DFT results

| Formula | Symmetry | Case | Functional | Calculated minimum vertical band gap [eV] |
|---|---|---|---|---|
| Ti4Pt4Ge3Si | Amm2 | - | PBEsol | 0.892 |
| Al5As4Sb | R3m | on the lattice of Ga5As4Sb | HSE06 | 1.592 |